Computed values

r²SCAN run on trigonal Rb3Ag2CeF9 (P-3m1, no. 164) finished: E above hull = 82 meV per atom, E_coh = 4.13 eV per atom, ρ_calc = 4.42 g cm⁻³